- BaPdNiAl₅ [Imm2, no. 44]: BEEF-vdW volume 19.3 A^3/atom
- C₄Br₄S₃ [P1̄, no. 2], biaxial ε∥ = +1.5%, (010) plane: r²SCAN+D3(BJ) volume 23.2 A^3/atom
- Cu4In3Sn3Sb2 [R3m]: MACE-MPA-0 (machine-learned potential) C44 15.33 GPa, Poisson's ratio from the Hill-averaged bulk and shear moduli 0.408, polycrystalline longitudinal sound velocity 3.188 km/s, polycrystalline shear wave velocity 1.255 km/s, θD from the mean sound velocity 148.6 K
- In₂Ga₂S₃Te [Pm, no. 6]: revPBE0 computed minimum direct band gap 2.529 eV
- CuPdAu₂In [P3m1, no. 156]: HSE06 hybrid DFT volume 18.3 A^3/atom
- CoSb2-type IrN₂, biaxial ε∥ = -0.75%, (100) plane: HSE06 hybrid DFT computed minimum direct band gap 1.795 eV, orientationally averaged effective hole mass (harmonic average) 0.392 m_e, ⟨σ∥⟩ (tension positive) -7.829 GPa
- Ga₂InPAs₂ [Imm2, no. 44]: rSCAN computed energy band gap 0.90 eV
- CoNiInSb [Pmma, no. 51]: DFT (PBEsol) lattice parameter a 4.986 angstrom, length of lattice vector b 3.949 angstrom, lattice parameter c 6.796 angstrom, mass density 8.792 g/cc, mean nearest-neighbour distance 2.531 angstrom, shortest Ni–neighbor distance in the first coordination shell 2.493 angstrom